Simulation summary

Q: What does PBEsol on r2SCAN geometries give for N on O's site (1.3 Å outside the electrode's outer plane that the polarization points away from; nearest its centre are N at 0.0 Å, Ti at 2.1 Å and Ti at 2.1 Å) in a stack of orthorhombic Hf$_{0.5}$Zr$_{0.5}$O$_2$ sandwiched between two TiN(111) electrodes with 5.6 extra O/nm² (remark: atoms' shifts narrowly missed their lab check; one small model of the interface; the oxide has a head-to-head domain wall)?
A: The initial-state O 1s binding energy shift due to the defect, for a single atom 3.1 Å from the defect centre is -0.06 eV and the initial-state Zr 3d binding energy shift due to the defect, for a single atom 3.1 Å from the defect centre is 0.00 eV.

Task: estimate the PBEsol on HSE06 geometries result for a Si dangling bond (backed by three O) with P in place of the Si (charge 0; 5.9 Å into the amorphous SiO2 from the interface; nearest its centre are P at 0.0 Å, O at 1.6 Å and O at 1.6 Å) in a stack of (001) silicon with a nitrided SiO$_2$ dielectric (remark: atoms' shifts narrowly missed their lab check; one small model of the interface).
Answer: initial-state O 1s binding energy shift due to the defect, for a single atom 3.7 Å from the defect centre 0.00 eV, defect-induced initial-state O 1s binding-energy shift for one atom 3.8 Å from the defect center (lower-valued of 2 site types at that distance) -0.03 eV and initial-state O 1s core-electron binding energy shift (ΔCEBE) induced by the defect on one atom lying 3.8 Å from its centre, the higher in value of 2 classes at that radius 0.03 eV

Task: estimate the PBEsol on HSE06 geometries result for an O vacancy (charge 0; 5.2 Å into the amorphous In3GaZn2O8 from the interface; nearest its centre are Zn at 1.5 Å, Zn at 1.8 Å and In at 2.0 Å) in a stack of amorphous Al2O3 on amorphous In3GaZn2O8 (remark: atoms' shifts narrowly missed their lab check; one small model of the interface).
Answer: defect-induced O 1s XPS binding energy shift in the initial-state approximation, averaged over 2 atoms located 3.5 Å from the center of the defect 0.15 eV, initial-state O 1s binding energy shift due to the defect, for a single atom 3.6 Å from the defect centre -0.12 eV and initial-state Ga 2p binding energy shift due to the defect, for a single atom 3.7 Å from the defect centre 0.02 eV

Q: What does PBEsol on HSE06 geometries give for an O vacancy (charge +2; 3.1 Å into the amorphous Al2O3 from the interface; nearest its centre are O at 1.2 Å, Al at 1.7 Å and Al at 1.9 Å) in a stack of a-HfO$_2$/a-Al$_2$O$_3$ stack (remark: atoms' shifts narrowly missed their lab check; one small model of the interface; atoms move off their sites; the defect has rebonded away from its first site)?
A: The defect-induced O 1s XPS binding energy shift in the initial-state approximation for an atom located 2.7 Å from the center of the defect, ranked 3rd of the 3 types there in descending order of value is 0.34 eV, the initial-state ΔBE(O 1s) due to the defect (single atom, 2nd highest ΔBE of 3 site types 2.7 Å from defect center) is 0.71 eV, the initial-state O 1s BE shift due to the defect for the atom with the highest of 3 distinct values 2.7 Å from its center is 1.02 eV, the initial-state O 1s binding energy shift due to the defect, for a single atom 2.8 Å from the defect centre is 0.39 eV, the initial-state Al 2p binding energy shift due to the defect, for a single atom 2.9 Å from the defect centre is 0.94 eV and the initial-state O 1s binding energy shift due to the defect, for a single atom 3.0 Å from the defect centre is 0.32 eV.